DFT results

OFR2 run on HfTi3Cu2 (P4mm), point defect V_{Ti}^{×} (12-fold site), 24-atom host supercell finished: DOS within ~0.4 eV of EF = 0.915 states/eV per atom
r2SCAN+SOC run on MoAl (P4/nmm) finished: DOS within ~0.4 eV of EF = 0.484 states/eV per atom
HSEsol run on Ag2CuAl2 (R3m) finished: DOS within ~0.4 eV of EF = 0.251 states/eV per atom
LDA run on YC2 (C2/m), point defect V_{C}^{×} (next to 1 C), 24-atom host supercell finished: DOS within ~0.4 eV of EF = 0.192 states/eV per atom
HSE03 run on La2PtGe3 (Pmm2) finished: DOS within ~0.4 eV of EF = 0.384 states/eV per atom
GGA-PBEsol run on HfTiIr4Zn2 (P4/mmm), point defect Zr_{Ti}, 1/4 substitution (remark: doubtful: the average over energy may be far from the value at the Fermi level itself, and can even change the other way) finished: DOS within ~0.4 eV of EF = 0.201 states/eV per atom
HISS run on MgLa7 (Fm-3m), neutral La vacancy (next to 10 La and 2 Mg), 32-atom cell finished: DOS within ~0.4 eV of EF = 1.063 states/eV per atom
r2SCAN+SOC run on LaGa3Al (I4mm), point defect Al_{i}^{×}, 25-atom host supercell finished: DOS within ~0.4 eV of EF = 0.409 states/eV per atom
HSE run on Zr10In3Bi3 (P-62m) finished: DOS within ~0.4 eV of EF = 0.483 states/eV per atom
HSE run on Ag4Zn2Al (Cmmm), point defect V_{Zn}^{×}, 28-atom host supercell (remark: doubtful) finished: DOS within ~0.4 eV of EF = 0.250 states/eV per atom
AM05 run on Nb3S4 (P6_3/m), point defect La_{Nb}, dopant: La, 8.33% finished: DOS within ~0.4 eV of EF = 0.396 states/eV per atom
HSE12s run on WMo3N2 (P-4m2), point defect V_{W}^{×}, 24-atom host supercell finished: DOS within ~0.4 eV of EF = 0.444 states/eV per atom
HISS run on Y2Ir4GaGe3 (P-4m2) finished: DOS within ~0.4 eV of EF = 0.405 states/eV per atom
r2SCAN+D3(BJ) run on TaMoS4 (P1), point defect V_{Ta}^{×}, 36-atom host supercell finished: DOS within ~0.4 eV of EF = 0.473 states/eV per atom
r2SCAN+rVV10 run on TcBr3 (Pmmn), point defect V_{Br}^{×} (site 3 of 4), 32-atom host supercell finished: DOS within ~0.4 eV of EF = 0.843 states/eV per atom
r²SCAN run on AlPt13Pd2 (Amm2), mid pair finished: DOS within ~0.4 eV of EF = 1.231 states/eV per atom
r2SCAN+D3(BJ)-ATM run on VTaMo2O10 (P4mm), Nb substituting for Mo, 1 in 4 finished: DOS within ~0.4 eV of EF = 0.201 states/eV per atom, degree of spin polarisation around EF = 3.53 %, net spin magnetisation per cell = 2.07 μB, largest single-site spin moment (m_max) = 0.737 μB
SCAN+rVV10 run on Sr3Mg2Au4Ga2 (P-3m1) finished: DOS within ~0.4 eV of EF = 0.489 states/eV per atom
GGA-PBEsol run on Z phase (NbCrN), point defect Sb_{Nb}, 1/8 substitution finished: DOS within ~0.4 eV of EF = 0.466 states/eV per atom
GGA-PBEsol run on 2H-TaSe2 (P63/mmc), Zr substituting for Ta, 1 in 8 finished: DOS within ~0.4 eV of EF = 0.626 states/eV per atom
LDA run on PtNi3Si4 (P21/m) finished: DOS within ~0.4 eV of EF = 0.290 states/eV per atom
LDA run on NbPdGe (P-62m), point defect Nb_{Ge}^{×} (next to 3 Nb and 6 Pd), 27-atom host supercell (remark: doubtful: the average over energy may be far from the value at the Fermi level itself, and can even change the other way) finished: DOS within ~0.4 eV of EF = 0.765 states/eV per atom
WC run on Ca3LaTi4O12 (Pm), point defect Sc_{Ti} (site 2 of 2), 1/8 substitution finished: DOS within ~0.4 eV of EF = 0.147 states/eV per atom
GGA-PBEsol run on HfMoN2 (P-6m2) finished: DOS within ~0.4 eV of EF = 0.438 states/eV per atom
GGA-PBEsol run on Fe2CoGa (P4/mmm), point defect Sn_{Ga}, 1/8 substitution finished: DOS within ~0.4 eV of EF = 0.848 states/eV per atom, degree of spin polarisation around EF = -58.78 %, net spin magnetisation per cell = 47.62 μB, largest single-site spin moment (m_max) = 2.448 μB
HSE03 run on ScCuIn (P31m) finished: DOS within ~0.4 eV of EF = 0.380 states/eV per atom
r²SCAN run on LaRuIrP2 (P4/nmm) finished: DOS within ~0.4 eV of EF = 0.341 states/eV per atom
HSE run on La2Pt4ZnGa3 (P-4m2), point defect La_{Ga}^{×} (5-fold site), 30-atom host supercell finished: DOS within ~0.4 eV of EF = 0.520 states/eV per atom
r²SCAN run on Ta2CoAl3 (P6_3/mmc) finished: DOS within ~0.4 eV of EF = 0.672 states/eV per atom
GGA-PBEsol run on Mg6LaCu2 (P4/mmm) finished: DOS within ~0.4 eV of EF = 0.545 states/eV per atom
r²SCAN run on Mn3Pd12Sb (P4/mmm), point defect V_{Pd}^{×} (site 1 of 5), 32-atom host supercell finished: DOS within ~0.4 eV of EF = 0.652 states/eV per atom, degree of spin polarisation around EF = -11.47 %, net spin magnetisation per cell = 29.21 μB, largest single-site spin moment (m_max) = 4.332 μB
HSE run on PdCu2Se4 (Imma) finished: DOS within ~0.4 eV of EF = 0.452 states/eV per atom